DFT results

We ran r2SCAN on Zr2Rh3Pd3 [#47] and found that its product of resistivity and electron mean free path along the least favourable axis is 14.2 ×10⁻¹⁶ Ω m² and its charge-current spin polarization Pj is -15 %.